| Compound | Symmetry | Theory | E$_{form}$ [eV/atom] | observed |
|---|---|---|---|---|
| K$_2$Si$_4$O$_9$ (potassium tetrasilicate) | P6$_3$/m, hexagonal | r2SCAN+rVV10 | -2.91 | K2Si4O9 (phase not stated): formation enthalpy -4315.8 kJ/mol (298 K) |
| Sc2O2Te | P21/m | r2SCAN+rVV10 | -3.11 | - |
| Ti$_2$O (dititanium monoxide) | Fd-3m, cubic | DFT-r2SCAN | -1.83 | - |
| Fe$_2$W$_2$O$_9$ | Cmmm, orthorhombic | DFT-r2SCAN | -1.98 | - |